compound & symmetry & case & theory & result \\
\hline
orthorhombic Cu$_{2}$GeSeTe$_{2}$ & Imm2 & - & r2SCAN+rVV10 & formation energy -0.1 eV/atom \\
tetragonal LiFeP (lithium iron phosphide) & P4/nmm & - & r2SCAN & largest atomic moment 2.39 μB; magnetisation 0.00 T; size of the spin polarisation at Fermi level 0.00 %; lead of parallel spins over the best other order -165 meV per magnetic atom \\
cubic Li$_{3}$Rh intermetallic & Fm-3m & - & r2SCAN & magnetic moment 0.0 μB/atom \\
ScOsSi3 & Cmmm & - & revTPSS & density 6.39 g/cm³; states at Fermi level 0.63 per eV per atom \\
orthorhombic PrTiN$_{2}$ (praseodymium titanium nitride) & Pmmn & - & r2SCAN & volume 14 Å³/atom \\
tetragonal NbO$_{2}$ (niobium dioxide) & I4$_{1}$/a & (110) slab & r2SCAN+rVV10 & work function 3.9 eV \\
trigonal Bi$_{2}$S$_{3}$Sn$_{2}$Te$_{2}$ & P-3m1 & - & HSE06+D3 & theoretical least direct gap 0.16 eV; density 6.90 g/cm³; energy above competing phases 46 meV/atom \\
orthorhombic F$_{3}$InOZn & Amm2 & - & r2SCAN+rVV10 & magnetic moment 0.0 μB/atom \\
monoclinic ordered ZnSn$_{0.5}$Ge$_{0.5}$N$_{2}$ & Pc & - & r2SCANh & formation energy -0.2 eV/atom \\
Sc3Ru4In & Im-3m & - & revTPSS & volume 16 Å³/atom \\
hexagonal Ba$_{3}$GeO & P6$_{3}$/m & - & HSEsol & magnetic moment 0.0 μB/atom \\
rhombohedral PtS$_{2}$ (platinum disulfide) & R-3m & - & G0W0@r2SCAN, with spin-orbit coupling where it matters, at 300 K & density-of-states mass of the electrons by G0W0 2.07 mₑ \\